First-principles data

[r2SCAN+rVV10] clean Ru(0001), etch step CHF3(g) → CHF2 (on 2 Ru) + F (on 1 Ru) (CHF3 breaking its C-F bond), 1.01 nm² cell (remark: its electronic state is in doubt): transition-state Bader charge of the reacting Ru atom = 0.26 e, transition-state Bader charge of the reacting C atom = 1.46 e, transition-state Bader charge of the reacting F atom = -0.66 e